Computed values

ωB97M-V/SMD//B3LYP-D4 run on second transition state in the aqueous cleavage of the Si-N bond of Si(NHSiH3)2(NH2)-NH2 (a cluster model of silicon nitride) by HO2⁻ (keeping its O-O bond), 3 further explicit waters, etchant at 1 mol/L, associative path; at this point: H transfer finished: Si-N Wiberg bond order (bond to the leaving group) = 0.73, intrinsic atomic orbital charge on the central Si = 1.69 e, intrinsic atomic orbital charge on the leaving N = -1.00 e
binary-encounter-Bethe (BEB) theory on G0W0 levels//ωB97X-D3(BJ) run on gaseous TiF3, name: titanium trifluoride (remark: not checked against measurements) finished: total electron-impact ionization cross section at 70 eV = 6.39 Å², total electron-impact ionization cross section at 100 eV = 6.87 Å², total electron-impact ionization cross section at 200 eV = 6.34 Å², total electron-impact ionization cross section at 500 eV = 4.22 Å², total electron-impact ionization cross section at 1000 eV = 2.70 Å²
r2SCAN+rVV10 run on ZrN(100) surface carrying 9.5 adsorbed oxygen atoms per nm², with no adsorbates beforehand, removal of one surface atom as ZrO2(g), periodic surface cell, 0.84 nm² in area (remark: not checked against measurements; a rebuilt layer, which a real surface needn't reach; an upper bound; the slab may be too thin) finished: removal energy (at the easiest site found, with any ligands taken from the surface) = 10.07 eV
HSE06 run on near-interfacial V_N (Cl added) in Si3N4/Si(001), z = 0.1 Å into Si, with z = 0 at interface 1 (remark: one site in one model; this method missed its lab check) finished: isotropic Si-29 hyperfine coupling of the atom with the most spin (charge state +1) = -469.4 MHz